First-principles data

compound & space group & case & theory & remark & result \\
\hline
K2TlAsCl6 & R3 & (11-20) biaxial strain, ε = +1.6% & MACE-MPA-0 (machine-learned potential) & without LO-TO splitting & highest optical phonon frequency at Γ 251 1/cm \\
RbMg4As3 & P4/mmm & - & DFT-r2SCAN & - & average volume per atom 26.1 A^3/atom \\
Cs2PbCl3I & I4mm & - & PET-MAD-S 1.6 (machine-learned potential) & - & average volume per atom 42.2 A^3/atom \\
KCdBiCl6 & P312 & - & DFT-HSE06 & - & single-crystal elastic constant C33 12.97 GPa; single-crystal elastic constant C44 5.55 GPa; VRH Poisson's ratio 0.320; longitudinal sound velocity v_l (polycrystalline) 2.595 km s⁻¹; shear sound speed (polycrystalline) 1.336 km s⁻¹; elastic Debye temperature θ_D 139.7 K \\
Mg2In & Pmmn & - & mBEEF & - & average volume per atom 22.5 A^3/atom \\
Sc3BiAs4O16 & P2 & - & HISS & - & hole effective mass m_h* harmonically averaged over directions 1.159 m0; mixing enthalpy with respect to Pbcn BiAsO4 and Pbcn ScAsO4 17.84 meV atom⁻¹ \\
Hf2CrN3 & Immm & (001) biaxial strain, ε = -1.5% & DFT-r2SCAN & - & distance from Cr to its farthest first-shell neighbor 2.206 Å; lattice strain perpendicular to the (001) planes 1.139 % \\
ZrAgGa2 & P4/mmm & (001) biaxial strain, ε = -1.5% & DFT-r2SCAN & - & average volume per atom 17.2 A^3/atom \\
Ca2MnN2 & C2/m & - & MACE-MPA-0 (machine-learned potential) & - & average volume per atom 15.3 A^3/atom \\
Cs3KRb2Au3I3 & Cm & - & DFT-PBEsol & - & lowest ω_opt(Γ) (< 0 if imaginary) 27.90 1/cm; orientationally averaged electronic relative permittivity ε_r,∞ 3.372; direction-averaged n(0) 1.836 \\
VRu3 & Pm-3m & - & PBEsol+DMFT & - & max. long-lived d moment (PM state) 0.150 μB; largest instantaneous d-shell magnetic moment 1.835 μB; quasiparticle mass enhancement 1.225 \\
LaCoSi & I4_1md & cell parameters taken from LaPdSi & DFT-HSE06 & - & mean density of states in a window of roughly ±0.2 eV centred on E_F 0.595 states/eV per atom \\
YTaN2 & P6_3/mmc & - & optB88-vdW & without LO-TO splitting & highest optical phonon frequency at Γ 640 1/cm \\
Hf2AuCu & P4/mmm & - & rMS-RPBEl & - & mean density of states in a window of roughly ±0.2 eV centred on E_F 1.063 states/eV per atom; average Fermi velocity 2.855 10⁵ m/s \\
Gd4P3Sb & Cmmm & - & DFT-PBEsol & - & formation energy per atom -1.49 eV atom⁻¹ \\
BaSrNBr & R3m & - & DFT-PBEsol & - & modulus of rigidity (Hill average) 24.27 GPa; polycrystalline Young's modulus (Hill) 61.87 GPa; single-crystal elastic constant C11 76.43 GPa; single-crystal elastic constant C12 34.13 GPa; single-crystal elastic constant C13 24.62 GPa \\